Computed values

| crystal | space group | system | method | remark | surface energy [J/m²] |
|---|---|---|---|---|---|
| Ta₇Mo | I4/mmm | (100) surface plane, 4.6 Å thick film | HSE06 | doubtful: it includes the strain energy of another functional's geometry | 2.71 |
| Co₅Pd₃ | R3m | (11-20) surface plane, 5.2 Å thick film | r²SCAN+rVV10 | doubtful: it includes the strain energy of another functional's geometry | 2.20 |
| LuBiO4 | P2/c | (001) surface, 10.8 Å film | r²SCAN | doubtful: it includes the strain energy of another functional's geometry | 1.21 |
| Rh₄PtAl₅ | P4/mmm | (110) surface plane, 6.2 Å thick film | HISS | doubtful: it includes the strain energy of another functional's geometry | 2.01 |
| Ta₄Cr | I4/m | (100) surface plane, 10.8 Å thick film | r²SCAN | - | 3.05 |
| CoAg3Al3 | R3m | (11-20) surface, 4.3 Å film | MACE-MPA-0 (machine-learned potential) | - | 0.99 |
| Sc₄Te₄Se | C2/m | (110) surface plane, 15.1 Å thick film | PBEsol | - | 1.04 |
| Ga₄AlP₄Sb | Cm | (010) surface plane, 5.9 Å thick film | SevenNet-l3i5 (machine-learned potential) | - | 0.68 |
| TaRhNiCu | I-4m2 | (100) surface plane, 7.6 Å thick film | HSE06 | doubtful: it includes the strain energy of another functional's geometry | 2.63 |
| Sc₂SbS | Pnma | (100) surface plane, 9.9 Å thick film | PBEsol | - | 1.39 |
| Zr₄InGeN₂ | P-6m2 | (11-20) surface plane, 8.1 Å thick film | PBEsol | - | 1.86 |
| PtNiGa | C2/m | (100) surface, 12.0 Å film | optPBE-vdW | doubtful: it includes the strain energy of another functional's geometry | 1.52 |